Calculated properties

compound	symmetry	functional	remark	highest zone-center phonon [cm⁻¹]
SrCuAs	P63/mmc	optB88-vdW	without LO-TO splitting	204